[DFT-r2SCAN] O vacancy decorated with 2 H atoms near the amorphous Al2O3/amorphous InGa3Zn2O8 interface, in the amorphous Al2O3, 0.7 Å away from interface 1 (remark: one site in one model; a lower structure may be missing; the passivant doesn't stay bonded at the defect; binding against interstitial H probably comes from the glass's unlike sites, not an attraction; includes a wider rearrangement of the stack; an unsure charge correction; not checked against measurements): binding energy (positive if bound) relative to 2 separate atoms of interstitial H 4.1 Å into the amorphous Al2O3 (Fermi level at mid-gap of amorphous InGa3Zn2O8) = 0.40 eV